Calculated properties

Pt2NiAl3 [P-4m2], Zn substituting for Pt, 1 in 8 / PET-MAD-S 1.6 (machine-learned potential) / ΔE$_{sub}$: 2.20 eV
InSn(11$\bar{2}$0) surface [P$\bar{6}$m2], 9.7 Å film / rVV10 (remark: doubtful: it includes the strain energy of another functional's geometry) / surface formation energy: 0.48 J m⁻²
TiW$_{2}$(001) surface [I4/mmm], 14.2 Å film / r2SCAN+SOC / surface formation energy: 4.59 J m⁻²
Co$_{2}$Ge$_{4}$Ni$_{2}$TiZr$_{3}$ [Pm] / HISS / near-Fermi-level density of states (DOS, window half-width ≈ 0.4 eV): 0.370 states/eV per atom / enthalpy of mixing ΔH$_{mix}$ from the Pmc21 end members Zr$_{2}$CoNiGe$_{2}$ and Ti$_{2}$CoNiGe$_{2}$: 8.008 meV atom⁻¹